## amorphous In-Zn-O with In:Zn = 1:3, O atom (bonded to 1 In and 3 Zn; 3.06 Å from the defect) at an O vacancy holding one H (charge +1; as H on metal; the missing O was bonded to 2 In and 2 Zn; nearest metals Zn at 1.8 Å, Zn at 2.3 Å, In at 2.5 Å, In at 2.6 Å and Zn at 2.8 Å)
r2SCAN results
remark: such values missed their lab check; a learned potential made the glass; the sign means little, as η is near 1
¹⁷O QCC (C_Q): 2.16 MHz
quadrupolar asymmetry parameter η_Q: 0.93

## amorphous InGaZnO4 of low density (5.24 g/cm³), O atom (bonded to 1 In, 2 Ga and 1 Zn; 3.13 Å from the defect) at interstitial H (charge -1; as a hydroxyl; nearest metals Zn at 2.3 Å, Zn at 2.6 Å, In at 2.9 Å, In at 3.0 Å and In at 3.3 Å)
r2SCAN results
remark: such values missed their lab check; a learned potential made the glass; metals trap two of the electrons, and in HSE06 such forms are almost never as stable as charge +1
¹⁷O QCC (C_Q): 1.23 MHz
quadrupolar asymmetry parameter η_Q: 0.89

## amorphous In-Ga-Zn-O (In:Ga:Zn = 2:1:1), O atom (bonded to 1 In, 1 Ga and 2 Zn; 2.76 Å from the defect) at an O vacancy (charge 0; the missing O was bonded to 2 In and 1 Ga; nearest metals Ga at 1.6 Å, In at 1.9 Å, In at 2.6 Å, Zn at 2.7 Å and Zn at 2.9 Å)
r2SCAN results
remark: such values missed their lab check; a learned potential made the glass
¹⁷O QCC (C_Q): -1.61 MHz
quadrupolar asymmetry parameter η_Q: 0.37

## amorphous In-Ga-Zn-O (In:Ga:Zn = 1:3:2), O atom (bonded to 2 Ga and 1 Zn; 3.54 Å from the defect) at an O vacancy (charge 0; the missing O was bonded to 2 Ga and 1 Zn; nearest metals Ga at 1.5 Å, Ga at 1.8 Å, Zn at 2.7 Å, Ga at 3.4 Å and Zn at 3.5 Å)
HSE06 on r2SCAN geometries results
remark: such values missed their lab check; a learned potential made the glass
¹⁷O QCC (C_Q): 4.64 MHz